Calculations on a substitutional Ge impurity at the Si site next to an O vacancy in alpha-quartz O2Si (space group No. 154) (ground-state configuration in each charge state) with r2SCAN (remark: not checked against measurements) yield a defect relaxation volume for q = 0 of -6.7 Å3, a dE_f/dε for biaxial strain in the (001) plane, tension positive, q = 0 of 28 meV/%, a lowest slope of formation energy vs. tensile strain among defect orientations, uniaxial stress along [100], charge 0 of 2 meV/% and a dE_f/dε for uniaxial stress ∥ [100] (ε > 0 in tension, q = 0, max. over orientations) of 30 meV/%.
Calculations on Mg migration by the vacancy mechanism in Hf (space group P63/mmc) (on Hf's site, paired with a vacancy of Hf) with PBEsol on r2SCAN geometries (remark: not checked against measurements) yield an in-plane migration barrier, (001) plane of 0.89 eV, an upper bound on the 3D migration barrier of 1.00 eV, a highest saddle-point energy for solute jumps, relative to the most stable solute–vacancy pair of 0.83 eV and a solute–vacancy binding energy (positive = attractive) of 0.03 eV.
Calculations on the short-circuited TiN(111)/wz-Al0.67Sc0.33N(0001)/TiN(111) heterostructure with each electrode terminated by its Ti plane (8 cation planes thick, ordered alloy with zigzag chains of the rarer cation, rock-salt TiN strained to fit the film, single domain, with 1/3 O added for each outermost cation at its top interface, polarized toward the top interface) with r2SCAN+rVV10 (remark: not checked against measurements; the electrode is strained by up to 5.6%; includes any change in the interface's reconstruction) yield a relative formation energy ΔEf (stoichiometric interface as zero, O2 reservoir at 0 K, uncorrected) of -5.32 eV per O added.
With r2SCAN on HSE06 geometries, we obtain for a substitutional Ta impurity at the Ga site in monoclinic Ga2O3 (charge +1, spin 1/2, on the Ga site with 6 O at a mean 2.00 Å, about Cs symmetry, nucleus: Ga with 4 O at 1.82 to 1.89 Å, 3.49 Å from the atom with the most spin, mean of 2 alike) (remark: sensitive to the k-mesh) a nuclear quadrupole coupling constant (NQCC) of gallium-69 of 18.9 MHz and a net spin within the atom's Voronoi cell of 0.000 electrons.
Calculations on the reaction Be (adatom) + Ga (top layer) → Be (top layer) + Ga (adatom) (incorporation of an adatom) on clean (110) surface of GaSb (surface supercell of 1.58 nm²) with r2SCAN+rVV10 (remark: includes a rearrangement of the surface) yield an average distance from the Be adatom to its bonded host neighbors of 2.73 angstrom.
Calculations on a substitutional Ni impurity at the Zr site in monoclinic O2Zr (space group No. 14) (charge -1, spin 1/2, about C1 symmetry, nucleus: Zr with 7 O at 2.05 to 2.30 Å, 3.8 Å from the atom with the most spin) with r2SCAN on HSE06 geometries yield a net spin within the atom's Voronoi cell of -0.001 electrons.
With PBEsol on HSE06 geometries, we obtain for a substitutional Cd impurity at the Al site in wurtzite AlN (space group No. 186) (charge 0, spin 1/2, about C3v symmetry, nucleus: N with 3 Al at 1.90 Å and 1 Cd at 2.26 Å, with the most spin) a ¹⁴N isotropic hyperfine coupling constant of 10.0 MHz, a ¹⁴N anisotropic hyperfine constant b (A∥ = a + 2b) of 19.0 MHz, a ¹⁴N NQCC of 3.77 MHz and a net spin within the atom's Voronoi cell of 0.396 electrons.
Calculations on a bilayer of α-In2Se3-type In2Te3 (fourfold side down) in AbBcA CbBaC stacking (registry given bottom first, anions in caps) with r2SCAN+rVV10 (remark: not checked against measurements; rough, as the gap is nearly or fully closed; a layer's own planes slip at some shifts, so it may keep its form only by symmetry) yield a valence-band maximum (VBM) aligned to the vacuum above the slab (at a fraction 0.29 of the Γ→M line) of -5.792 eV, a projected weight of the highest-energy valence band state on layer 1 from the bottom of 0.00 %, a projected weight of the highest-energy valence band state on layer 2 from the bottom of 100 %, a vacuum-aligned CBM at M (top-side vacuum reference) of -5.689 eV, a fraction of the CBM probability density in layer 1 from the bottom of 96 % and a fraction of the CBM probability density in layer 2 from the bottom of 4 %.